crystal; symmetry; case; method; remark; result
hafnium oxide; Pca21; V_O center, energetically preferred configuration in each charge state; HSE; "the supercell may bias an open shell's anisotropy; not checked against measurements"; "change in defect formation energy at -1.5% volumetric strain under hydrostatic deformation, charge state +1, Fermi level at the VBM -23 meV; change in defect formation energy at +1.5% volumetric strain under hydrostatic deformation, charge state +1, Fermi level at the VBM 13 meV; formation energy at -2% (001) biaxial strain relative to the unstrained crystal, charge state +1, Fermi level at the valence band maximum -85 meV; ΔE_f (q = +1, E_F = E_VBM) at -1% strain under uniaxial stress along [100] 1 meV; ΔE_f (q = +1, E_F = E_VBM) at +1% strain under uniaxial stress along [100] -4 meV"
3C-SiC; F-43m; O on C's site next to a vacancy of C, in its lowest form at each charge; HSE; not checked against measurements; "hydrostatic strain-induced shift in formation energy for charge state q = 0 at ΔV/V = -1.5% -45 meV; hydrostatic strain-induced shift in formation energy for charge state q = 0 at ΔV/V = +1.5% 32 meV; strain-induced change in formation energy of the defect in charge state 0, most favourable orientation, (001) biaxial strain of -2% -220 meV; strain-induced change in formation energy of the defect in charge state 0, most favourable orientation, (001) biaxial strain of +2% -123 meV; formation energy at -1% strain under [110] uniaxial stress relative to the unstrained crystal, charge state 0, energetically most favourable orientation -193 meV; formation energy at +1% strain under [110] uniaxial stress relative to the unstrained crystal, charge state 0, energetically most favourable orientation -111 meV"
diamond cubic Si; Fd-3m; Sc on Si's site, in its lowest form at each charge; HSE; -; "change in defect formation energy at -1.5% volumetric strain under hydrostatic deformation, charge state +1, Fermi level at the VBM 31 meV; change in defect formation energy at +1.5% volumetric strain under hydrostatic deformation, charge state +1, Fermi level at the VBM -56 meV; ΔE_f at -2% biaxial strain in the (001) plane, lowest-energy defect orientation, q = +1, E_F = E_VBM 73 meV; ΔE_form (-1% strain, uniaxial stress ∥ [110], q = +1, E_F at VBM, most stable orientation) 2 meV; ΔE_form (+1% strain, uniaxial stress ∥ [110], q = +1, E_F at VBM, most stable orientation) -51 meV"
alpha-Al2O3; R-3c; Sn on Al's site, in its lowest form at each charge; HSE; not checked against measurements; "change in defect formation energy at -1.5% volumetric strain under hydrostatic deformation, charge state -1, Fermi level at the VBM 410 meV; change in defect formation energy at +1.5% volumetric strain under hydrostatic deformation, charge state -1, Fermi level at the VBM -405 meV; formation energy at -2% (001) biaxial strain relative to the unstrained crystal, charge state -1, Fermi level at the valence band maximum 1089 meV; formation energy at +2% (001) biaxial strain relative to the unstrained crystal, charge state -1, Fermi level at the valence band maximum -1241 meV; ΔE_f (q = -1, E_F = E_VBM) at -1% strain under uniaxial stress along [100] 182 meV; ΔE_f (q = -1, E_F = E_VBM) at +1% strain under uniaxial stress along [100] -226 meV"
monoclinic gallium oxide; -; F_O-Li_Ga associate, energetically preferred configuration in each charge state; HSE; "the supercell may bias an open shell's anisotropy; not checked against measurements"; "change in defect formation energy at -1.5% volumetric strain under hydrostatic deformation, charge state +1, Fermi level at the VBM 50 meV; change in defect formation energy at +1.5% volumetric strain under hydrostatic deformation, charge state +1, Fermi level at the VBM -58 meV; formation energy at -2% (001) biaxial strain relative to the unstrained crystal, charge state +1, Fermi level at the valence band maximum 151 meV; formation energy at +2% (001) biaxial strain relative to the unstrained crystal, charge state +1, Fermi level at the valence band maximum -180 meV; ΔE_f (q = +1, E_F = E_VBM) at -1% strain under uniaxial stress along [100] 62 meV; ΔE_f (q = +1, E_F = E_VBM) at +1% strain under uniaxial stress along [100] -68 meV"
monoclinic zirconia; P21/c; Tc_Zr center, energetically preferred configuration in each charge state; HSE; "the supercell may bias an open shell's anisotropy; not checked against measurements"; "change in defect formation energy at -1.5% volumetric strain under hydrostatic deformation, charge state -1, Fermi level at the VBM 13 meV; change in defect formation energy at +1.5% volumetric strain under hydrostatic deformation, charge state -1, Fermi level at the VBM 10 meV; formation energy at -2% (001) biaxial strain relative to the unstrained crystal, charge state -1, Fermi level at the valence band maximum 14 meV; formation energy at +2% (001) biaxial strain relative to the unstrained crystal, charge state -1, Fermi level at the valence band maximum 19 meV; ΔE_f (q = -1, E_F = E_VBM) at -1% strain under uniaxial stress along [100] 47 meV; ΔE_f (q = -1, E_F = E_VBM) at +1% strain under uniaxial stress along [100] -44 meV"